DFT results

We ran DFT-r2SCAN on Tl4Sr8GaNb10ReO40 (space group P4/m) and found that its theoretical electronic band gap is 1.24 eV.
When HgZn6O7 (space group R3) is calculated with HSEsol, the theoretical electronic band gap is 1.56 eV.
We ran DFT-HSE06 on thorium(IV) silicate (ThSiO4) (space group I41/a) and found that its theoretical electronic band gap is 6.76 eV.
We ran DFT-HSE06 on Na2ZnGeTe4 (space group I-4) and found that its theoretical electronic band gap is 1.78 eV.